Computed values

IrNi5 [Cmmm], biaxial ε∥ = -1.5%, (010) plane; r²SCAN (remark: without LO-TO splitting); top optical phonon 287 cm⁻¹
CuGePO [R3m]; HSE06 (remark: without LO-TO splitting); top optical phonon 724 cm⁻¹
ordered InSe0.5S0.5 [R3m], same cell size and shape as Y2SeS; r²SCAN (remark: without LO-TO splitting); top optical phonon 207 cm⁻¹
Li4ZnAs2 [R-3m]; PBEsol (remark: without LO-TO splitting); top optical phonon 377 cm⁻¹